Computed values

LaMnSbO6 (No. 149), at 3 GPa
functional: PBEsol+DMFT
largest local d moment surviving at long times in the paramagnet: 2.959 μ_B
largest instantaneous d-electron local moment: 3.159 μ_B

NbWMo (P3m1), at 16 GPa
functional: PBEsol+DMFT
largest local d moment surviving at long times in the paramagnet: 0.062 μ_B
largest instantaneous d-electron local moment: 1.732 μ_B
quasiparticle mass enhancement 1/Z: 1.053

CaNi2As2 (No. 129)
functional: PBEsol+DMFT
largest local d moment surviving at long times in the paramagnet: 0.104 μ_B
largest instantaneous d-electron local moment: 0.982 μ_B
quasiparticle mass enhancement 1/Z: 1.312

Mo2FeB2 (P4/mbm)
functional: PBEsol+DMFT
largest local d moment surviving at long times in the paramagnet: 1.490 μ_B
largest instantaneous d-electron local moment: 2.141 μ_B

Nb2AlC (No. 194), on the lattice of Zr2AlC
functional: PBEsol+DMFT
largest local d moment surviving at long times in the paramagnet: 0.066 μ_B
largest instantaneous d-electron local moment: 1.713 μ_B
quasiparticle mass enhancement 1/Z: 1.094

cubic perovskite BaNbO3
functional: PBEsol+DMFT
largest local d moment surviving at long times in the paramagnet: 0.197 μ_B
largest instantaneous d-electron local moment: 1.489 μ_B
quasiparticle mass enhancement 1/Z: 1.242

Ru4IrRhSi2 (No. 115)
functional: PBEsol+DMFT
largest local d moment surviving at long times in the paramagnet: 0.335 μ_B
largest instantaneous d-electron local moment: 1.586 μ_B
quasiparticle mass enhancement 1/Z: 1.309

double perovskite Pb2FeMoO6, on the lattice of Ba2FeMoO6
functional: PBEsol+DMFT
largest local d moment surviving at long times in the paramagnet: 4.748 μ_B
largest instantaneous d-electron local moment: 4.773 μ_B

LiLuNiSi (No. 216)
functional: PBEsol+DMFT
largest local d moment surviving at long times in the paramagnet: 0.025 μ_B
largest instantaneous d-electron local moment: 0.998 μ_B

Ba2NiP2 (No. 139)
functional: PBEsol+DMFT
largest local d moment surviving at long times in the paramagnet: 1.028 μ_B
largest instantaneous d-electron local moment: 1.149 μ_B

gamma-MnS (No. 186), at 1 GPa
functional: PBEsol+DMFT
remark: not the ground state
largest local d moment surviving at long times in the paramagnet: 4.428 μ_B
largest instantaneous d-electron local moment: 4.480 μ_B

MgNiPtIn (No. 123)
functional: PBEsol+DMFT
largest local d moment surviving at long times in the paramagnet: 0.073 μ_B
largest instantaneous d-electron local moment: 0.911 μ_B
quasiparticle mass enhancement 1/Z: 1.196

YCuO3 (No. 221)
functional: PBEsol+DMFT
largest local d moment surviving at long times in the paramagnet: 0.091 μ_B
largest instantaneous d-electron local moment: 0.952 μ_B
quasiparticle mass enhancement 1/Z: 1.292

VSe2 (No. 160), at 0.5 GPa
functional: PBEsol+DMFT
largest local d moment surviving at long times in the paramagnet: 0.579 μ_B
largest instantaneous d-electron local moment: 1.872 μ_B
quasiparticle mass enhancement 1/Z: 1.601

Ba2Mn2O5 (No. 123)
functional: PBEsol+DMFT
remark: not the ground state
largest local d moment surviving at long times in the paramagnet: 3.840 μ_B
largest instantaneous d-electron local moment: 3.941 μ_B

MnCo2Ge (No. 225), +1% biaxial strain in the (111) plane
functional: PBEsol+DMFT
largest local d moment surviving at long times in the paramagnet: 3.394 μ_B
largest instantaneous d-electron local moment: 3.575 μ_B

Cr2TaNbC4 (No. 160), R3m order with 20% unlike pairs
functional: PBEsol+DMFT
largest local d moment surviving at long times in the paramagnet: 1.182 μ_B
largest instantaneous d-electron local moment: 2.215 μ_B
quasiparticle mass enhancement 1/Z: 2.272

W2VSnTe8 (No. 156)
functional: PBEsol+DMFT
largest local d moment surviving at long times in the paramagnet: 1.182 μ_B
largest instantaneous d-electron local moment: 2.242 μ_B
quasiparticle mass enhancement 1/Z: 1.454

CaMo2O5 (No. 59)
functional: PBEsol+DMFT
largest local d moment surviving at long times in the paramagnet: 0.141 μ_B
largest instantaneous d-electron local moment: 1.607 μ_B
quasiparticle mass enhancement 1/Z: 1.110

Ir2Ni (P-3m1), +0.75% biaxial strain in the (11-20) plane
functional: PBEsol+DMFT
largest local d moment surviving at long times in the paramagnet: 0.168 μ_B
largest instantaneous d-electron local moment: 1.052 μ_B
quasiparticle mass enhancement 1/Z: 1.292

VSCl (No. 12)
functional: PBEsol+DMFT
largest local d moment surviving at long times in the paramagnet: 0.756 μ_B
largest instantaneous d-electron local moment: 1.920 μ_B
quasiparticle mass enhancement 1/Z: 1.958

Ti4PdCu (No. 65)
functional: PBEsol+DMFT
largest local d moment surviving at long times in the paramagnet: 0.112 μ_B
largest instantaneous d-electron local moment: 1.671 μ_B
quasiparticle mass enhancement 1/Z: 1.161

CoNi3Se4 (P-43m), -1% biaxial strain in the (110) plane
functional: PBEsol+DMFT
largest local d moment surviving at long times in the paramagnet: 0.503 μ_B
largest instantaneous d-electron local moment: 1.572 μ_B
quasiparticle mass enhancement 1/Z: 1.484

RuP4 (No. 20)
functional: PBEsol+DMFT
largest local d moment surviving at long times in the paramagnet: 0.041 μ_B
largest instantaneous d-electron local moment: 1.347 μ_B